DFT results

formula & case & theory & remark & stable defect charge from VBM to CBM of amorphous InGaZnO$_{4}$ [e] \\
\hline
interstitial Zn near the interface in model 2 of a-SiO$_{2}$ on a-InGaZnO$_{4}$ & 6.6 Å into the amorphous InGaZnO4 from interface 2, bonded to 4 O at charge +2 & TASK & one site in one model; shallow levels aren't counted; includes a wider rearrangement of the stack; the defect moves or rebonds away from this site & 2 \\
C substituting for O, with F added, near the a-HfO$_{2}$/a-InGaZnO$_{4}$ interface & at a depth of 3.1 Å in amorphous InGaZnO$_{4}$ from interface 1 & TASK & one site in one model; shallow levels aren't counted; includes a wider rearrangement of the stack & 5 \\